Q: What does r2SCAN+U give for CoSnO3 (space group R-3) (at 600 K)?
A: The phonon thermal conductivity in the a direction inside one 100 nm grain is 3.8 W/m·K, the phonon thermal conductivity in the b direction inside one 100 nm grain is 3.8 W/m·K and the intragranular κ_lat along the c axis (grain size 100 nm) is 3.2 W/m·K.

Task: estimate the HSE06 + SOC result for mobile holes (h⁺) in ordered CuIn0.5Ga0.5TeSe (space group C2, No. 5).
Answer: maximum S²σ/τ at room temperature for abs(S) ≥ 100 μV/K 4.6 ×10¹⁰ W/(m K² s) and maximum S²σ/τ at 600 K for abs(S) ≥ 100 μV/K 21 ×10¹⁰ W/(m K² s)

Task: estimate the r2SCAN+U result for Ba2CaCuMn2F14 (space group C2/c, No. 15) (T = 300 K).
Answer: κ_L,a 1.1 W/m·K, b-axis lattice thermal conductivity 1.3 W/m·K and lattice thermal conductivity along the c axis 1.2 W/m·K

Q: What does r2SCAN+U and HSE06 give for 2H-barium manganese trioxide (space group P63/mmc, No. 194)?
A: The wavenumber of the most intense infrared band is 384 cm-1, the infrared intensity I_IR of the strongest IR-active phonon is 2208 km/mol, the total integrated IR intensity is 3746 km/mol and the maximum polar-mode LO frequency ω_LO is 690 cm-1.

Q: What does DFT-r2SCAN give for YPdZn (space group P-62m, No. 189)?
A: The plasma energy ħω_p along a is 3.2 eV and the plasma energy along the c axis is 4.8 eV.

Task: estimate the r2SCAN + SOC result for BaAgF5 (space group P-1, No. 2) (remark: The undoped crystal's own electrons and holes change the coefficient by 10 μV/K or more up to 10¹⁸ per cm³ at 900 K, and the second set's often at heavier doping and lower temperature too. Those values hang on the gap, and on giving electrons and holes the same relaxation time. r2SCAN usually makes a gap too narrow. HSE06 gives these bands a gap of 2.98 eV).
Answer: thermoelectric power of the undoped crystal along its lowest-resistivity direction at 900 K 740 μV/K, intrinsic S at T = 900 K along the principal axis with the second-largest σ -7 μV/K and undoped Seebeck coefficient along the third-best conducting direction at 900 K -139 μV/K

Task: estimate the HSE06 + SOC result for mobile holes (h⁺) in SrZn2Sb2 (space group P-3m1, No. 164).
Answer: maximum S²σ/τ at room temperature 4.1 ×10¹⁰ W/(m K² s), maximum S²σ/τ at 600 K 9.8 ×10¹⁰ W/(m K² s) and maximum S²σ/τ at 900 K 18 ×10¹⁰ W/(m K² s)

Q: What does HSE06 + SOC give for mobile holes (h⁺) in Ca5Ge3O11 (space group P-1, No. 2)?
A: The Seebeck coefficient S at T = 900 K and doping concentration 1e+18 cm⁻³ is 793 μV/K, the Seebeck coefficient S at T = 900 K and doping concentration 1e+19 cm⁻³ is 594 μV/K, the Seebeck coefficient S at T = 900 K and doping concentration 1e+20 cm⁻³ is 396 μV/K and the Seebeck coefficient S at T = 900 K and doping concentration 1e+21 cm⁻³ is 201 μV/K.

Task: estimate the r2SCAN and r2SCAN+rVV10 result for BiCu2AlSe4 (space group I-42m) (remark: signs depend on the cell's orientation).
Answer: electronic term of the EO tensor element r41 2.01 pm/V and electronic term of the EO tensor element r63 1.66 pm/V

Q: What does DFT-r2SCAN give for AgGaGeS4 (space group I-4)?
A: The ordinary refractive index is 2.398 and the refractive index n_c (E ∥ c) is 2.397.

Q: What does r2SCAN+rVV10 give for BaS3 (barium trisulfide) (space group P-421m, No. 113) (T = 300 K)?
A: The κ_lat is 2.2 W/m·K, the lattice contribution to thermal conductivity in the isotopically pure limit is 2.2 W/m·K, the κ_L at 100 nm grain size is 1.4 W/m·K, the thermal diffusivity α (lattice only) is 1.5 mm²/s, the C_V per unit volume is 1.53 MJ/(m³ K) and the C_v-weighted anharmonic phonon linewidth as % of frequency is 3.1.

Task: estimate the r2SCAN+rVV10 result for Ba2GeP2 (space group P21/c).
Answer: enthalpy of formation -1.07 eV/atom

Q: What does DFT-r2SCAN give for Ba2PdH4 (space group Pnma)?
A: The 1D u_rms(Ba) at 0 K is 0.041 Å, the 1D u_rms(Pd) at 0 K is 0.045 Å and the 1D u_rms(H) at 0 K is 0.167 Å.

Q: What does HSE06 + SOC give for holes in VO(PO4) (space group P4/n) (remark: The holes are so heavy that they may hop rather than move in bands, which the calculation assumes)?
A: The Seebeck coefficient S at room temperature and doping concentration 1e+18 cm⁻³ is 844 μV/K, the Seebeck coefficient S at room temperature and doping concentration 1e+19 cm⁻³ is 645 μV/K, the Seebeck coefficient S at room temperature and doping concentration 1e+20 cm⁻³ is 447 μV/K and the Seebeck coefficient S at room temperature and doping concentration 1e+21 cm⁻³ is 250 μV/K.

Q: What does DFT-HSE06 give for Ho2CuGe4O12 (space group P-1, No. 2)?
A: The high-frequency dielectric constant is 3.23, the refractive index is 1.80, the birefringence is 0.070, the sub-bandgap reflectance is 0.081 and the high-frequency polarizability α_∞ is 25.3 Å³ per formula unit.

Task: estimate the PBEsol+U result for GdVO3 (space group Pnma, No. 62).
Answer: high-frequency dielectric constant 6.84, ionic permittivity 13.3, refractive index 2.62, birefringence 0.128, sub-bandgap reflectance 0.200 and high-frequency polarizability α_∞ 8.94 Å³ per formula unit